Computed values

## Y<sub>3</sub>Ni<sub>2</sub>CuAl<sub>3</sub>, (10-10)-oriented film, ~12 Å thick, indexed on the ordered crystal's axes, outermost Y replaced by Sc
r2SCAN results
density of electronic states g(E) within roughly 0.2 eV on either side of the Fermi level: 0.752 states/eV per atom

## ZrTiNbN3 (I4mm)
PBEsol results
density of electronic states g(E) within roughly 0.2 eV on either side of the Fermi level: 0.425 states/eV per atom
modulus of rigidity (Hill average): 158.9 GPa
Hill-averaged Young's modulus: 402.1 GPa
elastic modulus C<sub>11</sub>: 493.4 GPa
elastic modulus C<sub>12</sub>: 275.2 GPa
elastic modulus C<sub>13</sub>: 116.5 GPa

## HfNb2MoC4 (C2/m), (010) surface, 4.7 Å film
PBEsol results
density of electronic states g(E) within roughly 0.2 eV on either side of the Fermi level: 0.602 states/eV per atom

## La3Au2Si4 (C2/m), (010) surface, 6.4 Å film
BEEF-vdW results
density of electronic states g(E) within roughly 0.2 eV on either side of the Fermi level: 0.641 states/eV per atom

## Ta3V (Fm-3m)
PBEsol results
density of electronic states g(E) within roughly 0.2 eV on either side of the Fermi level: 1.479 states/eV per atom
Fermi velocity averaged over the Fermi surface: 4.797 10⁵ m/s

## BaAg<sub>2</sub>InSn(100) surface (No. 44), 9.4 Å thick
r2SCAN results
density of electronic states g(E) within roughly 0.2 eV on either side of the Fermi level: 0.318 states/eV per atom

## Rh<sub>4</sub>Co<sub>5</sub>(100) surface (No. 139), 7.7 Å thick
HISS results
remark: doubtful: the run may have ended in a false, metastable or unconverged electronic or spin state
density of electronic states g(E) within roughly 0.2 eV on either side of the Fermi level: 0.244 states/eV per atom
electron spin polarization in an energy window around E<sub>F</sub>: -30.82 %
largest local magnetic moment (spin contribution): 2.390 μ_B

## La<sub>4</sub>Sn<sub>2</sub>O(100) surface (No. 139), 9.6 Å thick
LDA results
density of electronic states g(E) within roughly 0.2 eV on either side of the Fermi level: 1.115 states/eV per atom

## Mg<sub>2</sub>ZnSi(010) surface (No. 38), 9.7 Å thick
HISS results
remark: doubtful
density of electronic states g(E) within roughly 0.2 eV on either side of the Fermi level: 0.272 states/eV per atom

## TaTe2 (P-6m2), sheet, 4 layers
r2SCAN+D3(BJ) results
density of electronic states g(E) within roughly 0.2 eV on either side of the Fermi level: 0.846 states/eV per atom

## ZrTi<sub>2</sub>In<sub>5</sub> (No. 139)
r2SCAN results
density of electronic states g(E) within roughly 0.2 eV on either side of the Fermi level: 0.475 states/eV per atom

## Nb2CuCS2 (P3m1), (11-20) surface, 10.0 Å film
HSEsol results
density of electronic states g(E) within roughly 0.2 eV on either side of the Fermi level: 0.211 states/eV per atom

## Mn2Pt5Zn, (100) film, about 8 Å thick ({110} on the underlying cubic axes)
PBEsol results
density of electronic states g(E) within roughly 0.2 eV on either side of the Fermi level: 0.768 states/eV per atom
electron spin polarization in an energy window around E<sub>F</sub>: 21.29 %
largest local magnetic moment (spin contribution): 4.029 μ_B

## Ni<sub>3</sub>Sn<sub>2</sub>Sb(100) surface (No. 63), 17.7 Å thick
LDA results
density of electronic states g(E) within roughly 0.2 eV on either side of the Fermi level: 0.571 states/eV per atom

## MgYPdAu, (110)-oriented film, thickness ~12 Å, Ag replacing the outermost Au atoms
r2SCAN results
density of electronic states g(E) within roughly 0.2 eV on either side of the Fermi level: 0.598 states/eV per atom

## TiVZn4 (P4/mmm)
r2SCAN results
density of electronic states g(E) within roughly 0.2 eV on either side of the Fermi level: 0.518 states/eV per atom